DFT results

According to r2SCAN+rVV10, perovskite BaTiO₃:Sn (6 Sn_Ti per 8 f.u.) (one quasi-random cell, stress-free) (remark: not checked against measurements) has a relative energy ΔE referenced to 0.25 perovskite BaTiO₃ and 0.75 perovskite BaSnO₃ of -3.2 meV per formula unit.